Compound; Case; Theory; Remark; Result
CCH2CHC* + O* -> CCHCHC* + OH* on Ir (111); -; RPBE//rev-vdW-DF2; not checked against measurements; reaction energy (each species adsorbed separately) 0.18 eV
Ta(110) with 4.9 Cl per nm² on its terrace; etch step *TaCl3 + *Cl → TaCl4(g) (the Ta is an adatom, and takes Cl from the terrace), 1.23 nm² cell; RPBE//r2SCAN+rVV10; "not checked against measurements; the product is barely a minimum"; reaction energy (to the adsorbed products, before desorption) 0.43 eV
bare TiN(100) slab; "reaction Hacac → C5H7O2* + H* (by C-H scission, with the H going to the surface's N; Hacac = acetylacetone (enol)), 1.16 nm² supercell"; r2SCAN+rVV10; not checked against measurements; reaction energy (from the separated reactants to the adsorbed products) -1.25 eV
reaction Al(C2H5)2(Cp)* → Al(C2H5)(Cp)* + C2H5* on Al-terminated γ-TiAl(110); -; RPBE//rev-vdW-DF2; this method puts whole depositions too far uphill; reaction energy (each species adsorbed separately) -0.41 eV
reaction Hacac* → acac* + H* on Co/Si-terminated CoSi(100); Hacac: acetylacetone (enol), acac: acetylacetonate; RPBE//rev-vdW-DF2; not checked against measurements; reaction energy (each species adsorbed separately) -0.19 eV
reaction Ni(CH2CHCH)(Cp)* → Ni(Cp)* + CH2CHCH* on Si-terminated NiSi2(111); -; rev-vdW-DF2; this method puts whole depositions too far uphill; reaction energy (each species adsorbed separately) -0.59 eV
cleavage of Ir(PF3)4* into Ir(PF3)3* and PF3* on IrSi(011) terminated by Si (axis convention b < a < c); -; RPBE//rev-vdW-DF2; this method puts whole depositions too far uphill; reaction energy (each species adsorbed separately) -2.29 eV
bare W(110) surface; "reaction Mo(CO)6 → Mo(CO)5* + CO* at a full inhibitor layer of butanal (bound by butanal → C4H7O* + ½ H2; 4.0 per nm²), less one molecule per cell,, 1.48 nm² supercell"; rev-vdW-DF2//r2SCAN+rVV10; not checked against measurements; reaction energy (from the separated reactants to the adsorbed products) -2.70 eV
CNH2(a) → NH2(a) + C(a) on the ruthenium (0001) surface; -; rev-vdW-DF2; not checked against measurements; reaction energy (each species adsorbed separately) -0.10 eV
surface reaction COOH_ads → CO_ads + OH_ads over Mo(321); -; optB88-vdW//rev-vdW-DF2; not checked against measurements; reaction energy (each species adsorbed separately) -1.66 eV
O2* dissociation to 2 O* on acac/Rh(111) at 1.3 acac/nm²; 1.57 nm² cell, acac: acetylacetonate; rev-vdW-DF2; not checked against measurements; reaction energy (each species adsorbed separately) -2.65 eV
C6* (chain) → 2 CCC* on Si-terminated CoSi2(111); chain-C6: a chain of bare carbon atoms; RPBE//rev-vdW-DF2; "not checked against measurements; the surface itself rearranges"; reaction energy (each species adsorbed separately) 1.14 eV
O–Si bond cleavage in adsorbed SiO, leaving O* and Si*, on CoAl(110) with mixed Al/Co termination; -; optB88-vdW//rev-vdW-DF2; not checked against measurements; reaction energy (each species adsorbed separately) -0.08 eV
clean C54-TiSi2(001); "reaction HfCl4 → HfCl3* + Cl* at a full inhibitor layer of butylphosphonic acid (bound by BuPO3H2 → PC4H10O3* + H*; 3.8 per nm²), less one molecule per cell,, 1.57 nm² supercell"; rev-vdW-DF2//r2SCAN+rVV10; "not checked against measurements; other bonds change too; the slab has a lower form"; reaction energy (from the separated reactants to the adsorbed products) -1.42 eV
H atom transfer from adsorbed CHCHCHCHCH to the Si-terminated NbSi2(10-12) surface, leaving CHCHCHCCH*; -; optB88-vdW//rev-vdW-DF2; not checked against measurements; reaction energy (each species adsorbed separately) -0.50 eV
the reaction ScCp2Cl* + AlH(CH3)2* → ScCp2* + AlH(CH3)2Cl* on Al/Sc-terminated Al3Sc(111); -; rev-vdW-DF2; this method puts whole depositions too far uphill; reaction energy (each species adsorbed separately) 0.09 eV